* Fr<sub>2</sub>Se<sub>3</sub> (space group Cmc2<sub>1</sub>, #36): r2SCAN+rVV10 electron effective mass along the a axis 0.28 m_0, electron m* (∥ c) 0.50 m_0, electron effective mass along b 2.9 m_0
* MgAlCrO<sub>4</sub> spinel (space group Imma, #74): r2SCAN+U electron effective mass along b 1.1 m_0, electron m* (∥ c) 2.1 m_0, electron effective mass along the a axis 2.1 m_0
* Ga(HF<sub>2</sub>)F<sub>2</sub> (space group C2/c, #15): r2SCAN+rVV10 electron effective mass m<sub>e</sub>* at 18° from a 0.49 m_0, electron effective mass at 18° from c* 0.62 m_0, electron effective mass along b 0.68 m_0
* CaWSbO<sub>6</sub> (space group C2/c, #15): r2SCAN+U electron effective mass along the a axis 1.6 m_0, electron effective mass along b 3.4 m_0, out-of-plane (⊥ ab) electron effective mass m* 29 m_0
* C<sub>11</sub>H<sub>14</sub>O<sub>5</sub> (space group P2<sub>1</sub>, #4): r2SCAN+rVV10 electron effective mass along b 1.2 m_0, electron eff. mass (22° off the (100) normal) 3.2 m_0, conduction-band effective mass at 5° from [10−1] 4.2 m_0
* Ba5As2OSe (space group Cmc21): r2SCAN+rVV10 electron effective mass along the a axis 0.24 m_0, electron m* (∥ c) 0.27 m_0, electron effective mass along b 1.6 m_0
* EuBrCl (space group Pnma, #62): r2SCAN+rVV10 electron effective mass along the a axis 0.58 m_0, electron effective mass along b 0.63 m_0, electron m* (∥ c) 0.64 m_0
* LiBa<sub>3</sub>TaO<sub>6</sub> (space group R-3c, #167): DFT-r2SCAN m<sub>e</sub>* (∥ ab) 1.5 m_0, electron m* (∥ c) 0.54 m_0